Calculations on LaRuPdSi<sub>2</sub> (I-4m2) with r2SCAN+SOC (remark: doubtful: it includes the strain energy of another functional's geometry) yield a formation energy of -0.91 eV per atom. With r2SCAN+rVV10, we obtain for Mg2Cd3Se2Te3 (Imm2) (remark: doubtful: it includes the strain energy of another functional's geometry) a formation energy of -0.81 eV per atom. Calculations on Li<sub>2</sub>ZnSiSeSTe<sub>2</sub> (P1) with DFT (r2SCAN) yield a formation energy of -0.82 eV per atom. With r2SCAN+rVV10, we obtain for Pt5Ga3 (Pbam) (remark: doubtful: it includes the strain energy of another functional's geometry) a formation energy of -0.60 eV per atom. Calculations on Ga3Al2As3Sb2 (Cm) with hybrid DFT (HSE06) yield a formation energy of -0.40 eV per atom. With WC, we obtain for CaCoMnGe<sub>2</sub> (I-4m2) (remark: doubtful: it includes the strain energy of another functional's geometry) a formation energy of -0.43 eV per atom. With rVV10, we obtain for Ti<sub>3</sub>Te<sub>2</sub> (I4/mmm) a formation energy of -0.47 eV per atom. With hybrid DFT (HSE06), we obtain for Hf<sub>2</sub>Cu<sub>3</sub>Ga (Fmmm) a formation energy of -0.21 eV per atom. With hybrid DFT (HSE06), we obtain for Rb<sub>2</sub>AuCuTe<sub>2</sub> (C2/m) a formation energy of -0.76 eV per atom. With r2SCAN+rVV10, we obtain for FeW3 (Fm-3m) (remark: doubtful: it includes the strain energy of another functional's geometry) a formation energy of 0.20 eV per atom. Calculations on PtPd<sub>8</sub> (I4/mmm) with PET-OMAD-S (machine-learned potential) yield a formation energy of -0.01 eV per atom. With hybrid DFT (HSE06), we obtain for Fe<sub>4</sub>Si<sub>5</sub>Ge<sub>3</sub> (C2) a formation energy of 0.26 eV per atom. With DFT (r2SCAN), we obtain for Ta2Ni4AlGe5 (I4/mmm) a formation energy of -0.04 eV per atom. Calculations on V<sub>6</sub>W<sub>5</sub>Mo (Immm) with DFT (r2SCAN) yield a formation energy of -0.09 eV per atom. Calculations on ScZrP<sub>2</sub> (R-3m) with DFT (r2SCAN) yield a formation energy of -1.64 eV per atom. Calculations on Cu<sub>2</sub>HgSiS<sub>4</sub> (Pmn2<sub>1</sub>) with DFT (PBEsol) yield a formation energy of -0.44 eV per atom.